Computed values

PBEsol gives the (101) face of ThFe2Ge2 (I4/mmm) (7.5 Å film) an electron work function of 4.48 eV.

MS-B86bl predicts that the (101) face of LuPb2 (I4/mmm) (10.9 Å film) has an electron work function of 3.60 eV.

PBEsol gives the (110) face of LaYAgCu (P4mm) (5.0 Å film) an electron work function of 2.91 eV.

PBEsol predicts that the (010) face of PbFe2SnO6 (Pmn21) (11.0 Å film) (remark: not the ground state) has an electron work function of 4.39 eV.

r2SCAN gives the (10-10) surface of Sc3Pt3CuGe2 (P-62m) (17.0 Å film) an electron work function of 3.93 eV.

HSE06 gives the (101) face of Sc2Cu2In (P4/mbm) (12.3 Å film) an electron work function of 3.33 eV.

HSE06 predicts that a (100)-cut slab of V6Mo (about 9 Å thick ({332} on the underlying cubic axes), with Ti for the outermost V) has an electron work function of 3.51 eV.

r2SCAN predicts that the (100) face of CsK2Au2 (Cmc21) (5.1 Å film) has an electron work function of 1.74 eV.

r2SCAN gives the (001) face of BaPdIn (C2/m) (5.7 Å film) an electron work function of 2.09 eV.

HSE06 gives the (110) face of SrAg3Ga2 (C2/m) (12.4 Å film) an electron work function of 3.21 eV.

PBEsol gives the (11-20) face of FeCoNi2 (P-3m1) (7.4 Å film) an electron work function of 4.44 eV.

r²SCAN+SOC gives the (10-10) face of RuZn2Si (P63/mmc) (3.4 Å film) an electron work function of 3.95 eV.

r2SCAN predicts that the (110) face of V3Ag2 (I4/mmm) (4.2 Å film) has an electron work function of 4.35 eV.

r²SCAN+SOC predicts that the (100) face of Y2RhAl4Ge2 (I4/mmm) (8.3 Å film) has an electron work function of 4.01 eV.

SOGGA gives the (100) surface of PtNi3 (I4/mmm) (9.0 Å film) an electron work function of 5.10 eV.

r2SCAN predicts that the (110) surface of PdAuAgCu (P4mm) (4.0 Å film) (remark: doubtful) has an electron work function of 4.92 eV.